Computed values

Q: What does WC give for trigonal Cs2TiF6 [P-3m1] (+1.5% biaxial strain parallel to (0001), zero out-of-plane strain)?
A: The computed minimum direct band gap is 5.030 eV.

Task: estimate the B3LYP result for hexagonal InGaSeTe [P-6m2] (-0.5% (0001) biaxial strain).
Answer: computed band gap Eg 0.97 eV

Task: estimate the AM05 result for tetragonal Nb3CrCN2 [I4mm] (6 GPa).
Answer: computed band gap Eg 0.00 eV

Q: What does PBEsol give for orthorhombic Sn2GeSi [Pmm2]?
A: The cell length a is 4.230 Å, the length of lattice vector b is 4.286 Å, the cell parameter along the c axis is 6.086 Å, the volumetric mass density is 5.090 g/cm3 and the mean NN distance is 2.551 Å.

Task: estimate the HSE06@PBE result for a two-dimensional (2D) nanosheet of Bi2Se2Te.
Answer: E_vac − E_CBM 4.66 eV

Task: estimate the LDA result for hexagonal SnZnS2 [P-6m2] (using the PbZnS2 cell parameters) (remark: doubtful).
Answer: hole effective mass mh* harmonically averaged over directions 0.665 m_0

Task: estimate the PBEsol result for 4H hexagonal Ag (initially P63/mmc).
Answer: ΘD (elastic) 234.7 K
When Ag (fcc, Fm-3m) is measured, the Debye temperature is 220 K.

Task: estimate the PBE result for tetragonal Sr2HfRuO6 [P4/mcc] (+2.4% (001) biaxial strain).
Answer: cell length a 5.820 Å, cell parameter along the c axis 8.061 Å, volumetric mass density 6.700 g/cm3, mean NN distance 2.164 Å, distance from ruthenium to the closest atom in its first coordination shell 2.015 Å and longest Ru bond length in the first coordination shell 2.046 Å

Task: estimate the PBE+D3(BJ) result for monoclinic TaMo3S7Te [Cm].
Answer: cell volume per atom 18.5 Å3/atom

Q: What does PBEsol give for hexagonal Mg2Ti3O8 [P6_3mc] (-1.5% axial strain in the [0001] direction)?
A: The strain energy per atom is 1.168 meV per atom and the uniaxial stress σ (positive in tension) is -2.196 GPa.

Task: estimate the PET-MAD-S 1.6+D3(BJ) (machine-learned potential) result for Sb4Se3S3 [Pmn21] (-0.8% biaxial strain in the (010) plane).
Answer: strain energy per atom 0.715 meV per atom and average in-plane normal stress (+ tensile, − compressive) -0.529 GPa

Q: What does PBE give for orthorhombic Pt4Pd2Si3 [Amm2]?
A: The longest Si bond length in the first coordination shell is 2.926 Å.

Q: What does PBE give for tetragonal ZrFe4As2 [P4_2/mnm]?
A: The enthalpy of formation is -0.40 eV atom⁻¹.

Q: What does PBE give for orthorhombic Sr3Fe4Ni2Ge6 [Immm]?
A: The maximum atom-resolved spin moment is 1.000 μ_B.

Q: What does r2SCAN give for rhombohedral MgZnFe4O8 [R3m]?
A: The maximum atom-resolved spin moment is 4.090 μ_B.

Task: estimate the PET-OMat-S (machine-learned potential) result for orthorhombic In2PbP2 [Cmcm] (-0.8% axial strain in the [100] direction).
Answer: cell volume per atom 25.7 Å3/atom